| crystal | space group | system | functional | remark | result |
|---|---|---|---|---|---|
| orthorhombic FrMnAlF6 | Imma | - | r2SCAN + spin-orbit coupling | - | magnetic anisotropy constant 0.016 MJ/m³; magnetic anisotropy energy 0.014 meV per magnetic atom |
| monoclinic palladium(II) selenite (PdSeO3) | C2/m | Fe substituting for Pd (Fe(Pd)), Δμ from equilibrium with the host's decomposition products | r2SCAN+rVV10 with HSE06 band edges | - | formation energy with Fermi level at valence band top (charge +1) 0.52 eV |
| orthorhombic TaV4Al3 | Pmmm | - | r2SCAN + spin-orbit coupling | - | magnetic anisotropy constant 0.11 MJ/m³; magnetic anisotropy energy 0.021 meV per magnetic atom |
| rhombohedral diantimony tritelluride | R-3m | n-type conduction | HSE06 + spin-orbit coupling | - | Seebeck coefficient at 900 K (doping 1e+18 per cm³) 18 μV/K |
| orthorhombic Sr2NiAuIn4 | Amm2 | - | r2SCAN | - | quadrupole coupling size (Au) 120 MHz; highest NQR line (Au) 63.8 MHz |
| CuScO2 (11-20) on top of AlInP2 (001) [zincblende (100)] | - | - | r2SCAN+rVV10 | - | work of separation 1.88 J/m²; shortest distance across 1.73 Å; interface dipole -1.80 eV |
| monoclinic Ca8Au2Zn | Cm | 197Au Mössbauer spectrum | r2SCAN | - | quadrupole splitting (Au) -0.86 mm/s; field gradient Vzz (Au) -7.48 ×10²¹ V/m²; field gradient's asymmetry (Au) 0.73 |
| rhombohedral BiInSe2 | R3m | - | r2SCAN+rVV10 | - | rms displacement at 298 K (Bi, c) 0.126 Å; rms displacement at 298 K (Bi, perpendicular to c) 0.106 Å; rms displacement at 298 K (In, c) 0.154 Å; rms displacement at 298 K (In, perpendicular to c) 0.156 Å; rms displacement at 298 K (Se, c) 0.121 Å; rms displacement at 298 K (Se, perpendicular to c) 0.108 Å |
| Ba4CoOs2O12 | R-3m | - | r2SCAN+U | - | field gradient Vzz (Os) -7.18 ×10²¹ V/m²; field gradient's asymmetry (Os) 0.00 |
| orthorhombic CaPdPt2O6 | Cmmm | - | r2SCAN | - | electron polaron mass 3.2 m_e |
| monoclinic Ag4FeF8 | C2/m | - | r2SCAN+U | - | elastic constant (C25) -1.2 GPa |
| Na3InCl6 | P-31c | electrons | r2SCAN + spin-orbit coupling | - | highest power factor over relaxation time (600 K) 7.2 ×10¹⁰ W/(m K² s); highest power factor over relaxation time (900 K) 8.8 ×10¹⁰ W/(m K² s) |
| amorphous (GeO2)0.851(Bi2O3)0.115(Al2O3)0.034 | - | - | r2SCAN | a learned potential made the glass | static dielectric constant 9.117 |
| monoclinic Cu2GeO3 | Cc | - | HSE06 + spin-orbit coupling | - | undoped Seebeck coefficient (900 K) -731 μV/K |
| hexagonal NbMn6Ge6 | P6/mmm | - | r2SCAN + spin-orbit coupling | - | orbital moments (spins along c, Mn) 0.024 μB; orbital moments (spins along a, Mn) 0.022 μB |
| ZrxCr1−xO2 (x = 0.625) | P2_1/c | random solid solution | HSE06 | - | computed band gap 2.74 eV |